We ran transition-state theory on r2SCAN+rVV10 on the reaction Si-O + HCl → Si-Cl + H-O of one molecule with one Si-O bond in a-SiO_x with x = 1.75 (simulation cell: Si40O70) (at one 1.63 Å bond picked as typical, with the attacked Si bonded to 4 O, and the leaving O to 2 Si at an angle of 137° to the bond) (remark: not checked against measurements; the glass is a bond-switching model; rough, as the saddle's unstable mode wasn't resolved; no tunnelling or back reaction) and found that its pre-exponential factor including the ZPE term at 25 °C (log10 of the value in s⁻¹) is 11.3, its base-10 logarithm of the unimolecular rate constant in s⁻¹ for reaction of the pre-reactive complex at 400 °C is -1.4, its log10 of the reaction rate per bond in s⁻¹ at 400 °C, in equilibrium with the gas at 1 bar is -6.5, its pre-exponential factor including the ZPE term at 400 °C (log10 of the value in s⁻¹) is 11.4, its base-10 logarithm of the unimolecular rate constant in s⁻¹ for reaction of the pre-reactive complex at 900 °C is 4.1 and its log10 of the reaction rate per bond in s⁻¹ at 900 °C, in equilibrium with the gas at 1 bar is -1.6.

When the transition state in the aqueous cleavage of the Si-H bond of SiH2(SiH3)-H (a cluster model of silicon) by HF with H3O⁺ (3 further explicit waters, etchant at 1 mol/L, its parts already together, direct path with no adduct; at this point: Si-F forms, Si-H breaks and 3 H transfers) is calculated with B3LYP-D4/C-PCM, the Si–H distance to the leaving group is 1.706 Å, the magnitude of the imaginary wavenumber is 896 cm⁻¹, the internuclear distance of the nascent Si–F bond is 1.805 Å and the angle of the bond being formed to the leaving-group bond is 179 degrees.